Calculated properties

Cu5AuAl2 (#55); r2SCAN meta-GGA; electrons per atom (filled shells, Cu 3d) 9.8; band centre from the Fermi level (filled shells, Cu 3d) -3.41 eV; electrons per atom (filled shells, Au 5d) 9.6; band centre from the Fermi level (filled shells, Au 5d) -5.84 eV; electrons per atom (filled shells, Al 3p) 2.7; band centre from the Fermi level (filled shells, Al 3p) -4.20 eV